DFT-PBEsol predicts that Zr$_5$Sn$_3$B in P6$_3$/mcm, hexagonal (r²SCAN geometry) has a mean Fermi velocity of 3.23 ×10⁵ m/s.
HSE06-D3(BJ)//r²SCAN+rVV10 predicts that the reaction N-H* + Ge2H6 → N-GeH2(GeH3)* + H2 on a-Si$_3$N$_4$ with 4.3 NH$_2$/nm² and 4.3 NH/nm² (1.16 nm² of surface per supercell) (remark: not checked against measurements; its edge-sharing tetrahedra may be unusually reactive; one patch of a glass that a learned potential made; the slab has a lower form) has a reaction energy (from the separated reactants to the adsorbed products) of -0.28 eV, a reaction energy (from the separated reactants to the separated products) of -0.14 eV and a desorption energy of the gaseous product of 0.14 eV.
r²SCAN+rVV10 predicts that polar orthorhombic (Pca21) Hf0.5Zr0.5O2 with Ca on 3.12% of the cation sites, compensating vacancies on 1.56% of the O sites and uncompensated vacancies on 1.56% of the O sites (stress-free, one quasi-random Zr16Hf15CaO62 cell, uniform polarization reversal through the tetragonal structure) has a mean travel of the anions relative to the cations of 0.531 Å and an effective charge of an anion over its travel of -1.98 e.
optB88-vdW//r²SCAN+rVV10 predicts that the reaction Ru(dmbd)(CO)2* + H2 → Ru(dmbd)(CO)(H2)* + CO on amorphous HfO2 with 6.7 OH per nm², carrying the product of Ru(dmbd)(CO)3 → Ru(dmbd)(CO)2* + CO (1.19 nm² cell) (remark: not checked against measurements; a higher saddle may lie on the way; one patch of a glass that a learned potential made; the ligand could probably leave far faster unaided; the precursor's own reaction is doubtful; the saddle covers only part of the step) has an activation barrier (from the adsorbed state) of 1.44 eV and a transition-state energy (relative to the separated reactants) of 1.34 eV.